Computed values

| Formula | Case | Functional | e²qQ/h for ⁶⁹Ga [MHz] | ηQ | net spin within the atom's Voronoi cell [electrons] | Integrated s spin density inside the atomic PAW sphere [electrons] | Site-projected net spin of p character (PAW sphere) [electrons] | Integrated d spin density inside the atomic PAW sphere [electrons] |
|---|---|---|---|---|---|---|---|---|
| hexagonal gallium mononitride | N monovacancy adjacent to Fe on the Ga site, charge +3, spin 5/2, about C3v symmetry, nucleus: Ga with 4 N at 1.93 to 2.08 Å, 4.41 Å from the atom with the most spin | hybrid DFT (HSE06) | 30.7 | 0.00 | 0.018 | 0.003 | 0.014 | 0.003 |